Computed values

LaF<sub>3</sub>(0001) surface, top La atom (originally bonded to 9 F) carrying 3 OiPr (the surface has 3 F fewer), simulation cell with a 1.33 nm² cross-section parallel to the surface
functional: r2SCAN+rVV10
Bader charge q of the lanthanum atom: 2.35 e
combined Bader charge of the ligands: -2.16 e
outward atomic displacement of La: 0.07 Å
minimum bond length of the La atom to the surface: 2.46 Å
number of unbroken bonds between the La atom and the surface: 6